{"compound": "tetragonal ordered Mg₀.₅Hg₀.₅GeAs₂", "space_group": "I4̄", "method": "HSE06", "cell volume per atom [Å3/atom]": 25.0}
{"compound": "MnRh2Si", "space_group": "Fm-3m", "method": "SevenNet-0 (machine-learned potential)", "cell volume per atom [Å3/atom]": 13.5}
{"compound": "hexagonal Fe₃GaSi₂", "space_group": "P6/mmm", "system": "-1.6% biaxial strain in the (0001) plane", "method": "HSE03", "cell volume per atom [Å3/atom]": 13.7}
{"compound": "tetragonal Ta₂Rh", "space_group": "I4/mcm", "method": "PBEsol", "cell volume per atom [Å3/atom]": 16.7}